compound	system	theory	remark	result
bare amorphous HfO2 surface	reaction Hf(NMe2)4 → Hf(NMe2)3* + NMe2* (Hf(NMe2)4 = tetrakis(dimethylamido)hafnium) at a full inhibitor layer of butanethiol (bound by BuSH → C4H9S* + H*; 0.8 per nm²), slab cell with a surface area of 1.19 nm²	ωB97M-V//r²SCAN+rVV10	not checked against measurements; an unconfirmed saddle; one patch of a glass that a learned potential made	apparent activation energy relative to the separated reactants -2.13 eV; activation barrier from the adsorbed state 1.47 eV; shift of the transition-state energy by the inhibitor, inhibited less uninhibited surface, each at its best site 1.65 eV
bare Ru(0001)	reaction [C3H4F3S]* + Ru(tmm)(CO)3 → [C3H4F3S]Ru(tmm)(CO)2* + CO (Ru(tmm)(CO)3 = tricarbonyl(trimethylenemethane)ruthenium) at a full inhibitor layer of CF3C2H4SH (bound by CF3C2H4SH → C3H4SF3* + ½ H2; 5.7 per nm²), 1.57 nm² cell, gas at 10 Pa	transition-state theory on r²SCAN+rVV10	not checked against measurements; from a constrained structure, not a true saddle; its electronic state is in doubt; the final products' energy is unknown; with estimated vibrations	log10 of the net rate per site in s⁻¹ at 150 °C, ignoring competing reactions -109.1; log10 of the net rate per site in s⁻¹ at 250 °C, ignoring competing reactions -88.5; log10 of the net rate per site in s⁻¹ at 350 °C, ignoring competing reactions -74.5
pristine TiN(100)	reaction Hf(MeCp)2Me2 → C14H19Hf* + H* (by C-H scission, on the surface's metal atoms; Hf(MeCp)2Me2 = dimethylbis(methylcyclopentadienyl)hafnium), slab cell with a surface area of 1.78 nm²	RPBE//r²SCAN+rVV10	r2SCAN+rVV10 missed its lab check on barriers	activation barrier from the adsorbed state 1.89 eV; apparent activation energy relative to the separated reactants 2.47 eV
bare (111) face of copper	reaction Ta(NtBu)(NMe2)3 → Ta(NtBu)(NMe2)2* + NMe2* (Ta(NtBu)(NMe2)3 = (tert-butylimido)tris(dimethylamido)tantalum) at a full inhibitor layer of aniline (bound by aniline → C6H6N* + ½ H2; 5.4 per nm²), less one molecule per cell,, in-plane cell area 1.48 nm², pressure of the gas 10 Pa	transition-state theory on r²SCAN+rVV10	not checked against measurements; a surface atom is drawn up, over an unknown barrier; from a constrained structure, not a true saddle; the inhibitors move aside, over an unknown barrier; with estimated vibrations	lg(A/s⁻¹) for the forward reaction of the adsorbed reactant, T = 250 °C 10.5; log10 of the rate constant from the adsorbed state in s⁻¹ at 250 °C -19.6
bare (110) face of tungsten	reaction Hf(NMe2)4 → Hf(NMe2)3* + NMe2* (Hf(NMe2)4 = tetrakis(dimethylamido)hafnium) at a full inhibitor layer of (dimethylamino)dimethyl(3,3,3-trifluoropropyl)silane (bound by SiMe2(C2H4CF3)(NMe2) → SiC6H13NF3* + CH3*; 1.3 per nm²), slab cell with a surface area of 1.48 nm²	r²SCAN+rVV10	not checked against measurements; the inhibitors move aside, over an unknown barrier	energy change of reaction from isolated reactants to adsorbed products -0.81 eV
bare (110) face of molybdenum	reaction Al(iBu)3 → Al(iBu)2* + iBu* (Al(iBu)3 = triisobutylaluminium) at a full inhibitor layer of aniline (bound by aniline → C6H6N* + ½ H2; 2.6 per nm²), slab cell with a surface area of 1.54 nm²	r²SCAN+rVV10	not checked against measurements; from a constrained structure, not a true saddle	apparent activation energy relative to the separated reactants 3.03 eV; activation barrier from the adsorbed state 4.18 eV; shift of the transition-state energy by the inhibitor, inhibited less uninhibited surface, each at its best site 5.95 eV
dried a-SiO2 substrate with strained Si exposed at the surface and free OH at 1.4 groups/nm²	reaction [C2H6N]* + Ru(EtCp)2 → EtCp* + [C2H6N]Ru(EtCp) (Ru(EtCp)2 = bis(ethylcyclopentadienyl)ruthenium) at a full inhibitor layer of (dimethylamino)trimethylsilane (bound by SiMe3(NMe2) → SiC3H9* + C2H6N*; 0.7 per nm²), slab cell with a surface area of 1.45 nm²	optB88-vdW//r²SCAN+rVV10	not checked against measurements; one patch of a glass that a learned potential made; the slab has a lower form	energy change of reaction from isolated reactants to adsorbed products 1.60 eV; reaction energy between isolated reactants and isolated products 2.80 eV
bare TaN(100) (cubic, distorted)	reaction Ta(NMe2)5 → Ta(NMe2)4* + NMe2* (Ta(NMe2)5 = pentakis(dimethylamido)tantalum), slab cell with a surface area of 1.54 nm²	RPBE//r²SCAN+rVV10	r2SCAN+rVV10 missed its lab check on barriers; a higher saddle may lie on the way; a structure isn't fully relaxed; its electronic state is in doubt; the adsorbed molecule has a nearly broken bond; the ideal slab's distortion is peculiar to this cell; the saddle covers only part of the step; the saddle may be that of another motion	activation barrier from the adsorbed state 0.28 eV
Si(100)-(2×1):Cl with one Cl per dimer atom	(1-ethyl-1,4-cyclohexadiene)(ethylbenzene)ruthenium adsorbed, slab cell with a surface area of 1.18 nm²	optB88-vdW//r²SCAN+rVV10	not checked against measurements; an electron probably moves on adsorption; crowded by its periodic images	molecular E_ads, negative for exothermic adsorption -0.97 eV